DFT results

| formula | symmetry | theory | enthalpy of formation [eV per atom] |
|---|---|---|---|
| LuSiNO2 | No. 74 | GGA-PBEsol | -2.43 |
| Ag5PO4Te | No. 129 | MACE-MPA-0 (machine-learned potential) | -0.96 |
| Rb2AgAuCl5F | No. 42 | PBEsol+D3 | -1.34 |
| ordered Hf1.5Zr1.5Ru2Ir | No. 123 | r²SCAN | -0.83 |